Simulation summary

Crystal & Space group & System & Method & Remark & Electron effective mass [m0] \\
\hline
ordered Ge$_{0.8}$Sn$_{0.1}$Si$_{0.1}$ & #8 & - & DFT (r2SCAN) & doubtful & 0.13 \\
Rb$_2$NaAs & #194 & - & HSEsol & - & 0.13 \\
Ga3Al2As2Sb3 & I-4m2 & - & DFT (r2SCAN) & - & 0.06 \\
RhAsTe & #29 & - & BEEF-vdW & - & 1.27 \\
CdBeZnHgTe$_4$ & #82 & - & HSEsol & - & 0.12 \\
W$_3$Mo$_2$S$_7$Se$_3$ & #8 & sheet, 1-layer & HISS+SOC & - & 0.33 \\
Ca2PbSnO6 & P21/c & - & AM05 & - & 0.48 \\
magnesium hafnate & #148 & - & TM & doubtful & 0.60 \\